Calculated properties

AgZnGaS3 (space group C2221) (temperature: 600, bands: hse06, carriers: holes, doping: 19) was studied in AMSET without the carriers' screening of phonons (r2SCAN's bands fitted to HSE06's, with spin-orbit coupling), where its thermoelectric power from AMSET for 10¹⁹ holes/cm³ at 600 K equals 498 μV K⁻¹, its peak thermoelectric power factor (PF) for holes calculated with AMSET at 600 K equals 6.4 μW/(cm K²), its AMSET best-axis power factor S²σ at optimal hole doping at 600 K equals 7.7 μW/(cm K²), its AMSET p-type PF_best/PF_worst at 600 K and the optimal doping for the best axis equals 1.8 and its maximum p-type thermoelectric figure of merit at 600 K (assumed κ_L) equals 0.33.

As2Te2S (space group R-3m) was studied in AMSET without the carriers' screening of phonons (r2SCAN's bands fitted to HSE06's, with spin-orbit coupling), where its thermoelectric power from AMSET for 10¹⁹ holes/cm³ at 600 K equals 459 μV K⁻¹, its 1/τ_POP (holes, pure crystal, 600 K) equals 99.7 per ps, its polar optical phonon (POP) fraction of intrinsic hole scattering at 600 K equals 82 % and its hole conductivity σ_p from AMSET (10¹⁹ holes/cm³, 600 K) equals 49 S/cm.

AlHg₂CuS₄ (space group I4̄) (temperature: 600, bands: hse06, carriers: holes, doping: 19) was studied in AMSET without the carriers' screening of phonons (r2SCAN's bands fitted to HSE06's, with spin-orbit coupling), where its thermoelectric power from AMSET for 10¹⁹ holes/cm³ at 600 K equals 517 μV K⁻¹, its peak thermoelectric power factor (PF) for holes calculated with AMSET at 600 K equals 12.8 μW/(cm K²), its AMSET best-axis power factor S²σ at optimal hole doping at 600 K equals 13.3 μW/(cm K²), its AMSET p-type PF_best/PF_worst at 600 K and the optimal doping for the best axis equals 1.1 and its maximum p-type thermoelectric figure of merit at 600 K (assumed κ_L) equals 0.56.

Within AMSET without the carriers' screening of phonons (r2SCAN's bands fitted to HSE06's, with spin-orbit coupling), GaCu₂BS₄ (space group I4̄) (temperature: 600, bands: hse06, carriers: holes, doping: 19) is found to have a thermoelectric power from AMSET for 10¹⁹ holes/cm³ at 600 K of 513 μV K⁻¹, a peak thermoelectric power factor (PF) for holes calculated with AMSET at 600 K of 24.0 μW/(cm K²), an AMSET best-axis power factor S²σ at optimal hole doping at 600 K of 24.3 μW/(cm K²), an AMSET p-type PF_best/PF_worst at 600 K and the optimal doping for the best axis of 1.0 and a maximum p-type thermoelectric figure of merit at 600 K (assumed κ_L) of 0.83.